When Ag2MgGaF7 in Imma is calculated with r²SCAN, the electron effective mass is 0.55 electron masses.
When CsSmCdSe3 in Cmcm is calculated with r2SCAN+rVV10, the electron effective mass is 0.56 electron masses.
We ran r2SCAN+U on Li2MnCl4 in #74 and found that its electron effective mass is 2.50 electron masses.
We ran r²SCAN on La2Cd2AsPO2 in #99 and found that its electron effective mass is 0.46 electron masses.
When C8H14N2O7 in P-1 is calculated with r2SCAN+rVV10, the electron effective mass is 25.00 electron masses.
We ran r2SCAN+U on MgCrP2O7 in #2 and found that its electron effective mass is 3.20 electron masses.
We ran r2SCAN+rVV10 on Ba(H2S)(SH)2 in #26 and found that its electron effective mass is 0.86 electron masses.
When CuFeAu2O6 in C2/c is calculated with r2SCAN+U, the electron effective mass is 3.90 electron masses.
When ordered In1.5Ga0.5F3 in #225 is calculated with r²SCAN, the electron effective mass is 0.55 electron masses.
We ran r2SCAN+U on Na2CoGeO4 in #7 and found that its electron effective mass is 0.39 electron masses.
When C16H16N4OS in #2 is calculated with r2SCAN+rVV10, the electron effective mass is 6.30 electron masses.
We ran r²SCAN on Ra2InO3Br in #129 and found that its electron effective mass is 0.32 electron masses.
When Na3MnSiO4(CO3) in #11 is calculated with r2SCAN+U, the electron effective mass is 1.60 electron masses.
When Ce3(BO3)S3 in #2 is calculated with r²SCAN, the electron effective mass is 1.10 electron masses.
We ran r²SCAN on Ba2RhNpS6 in C2/m and found that its electron effective mass is 2.70 electron masses.
We ran r2SCAN+rVV10 on KFeAs in #129 and found that its electron effective mass is 0.97 electron masses.